Computed values

Li₃Pa₂PuTe₆ (lithium protactinium plutonium telluride) in No. 12 was studied in r2SCAN+rVV10, where its NN Li–Te separation equals 2.98 Å, its NN Pa–Te separation equals 3.11 Å and its NN Pu–Te separation equals 3.15 Å.
Within r2SCAN meta-GGA, TaVGaC in P63mc is found to have a NN V–C separation of 2.03 Å, a NN Ta–C separation of 2.17 Å and a NN V–Ga separation of 2.69 Å.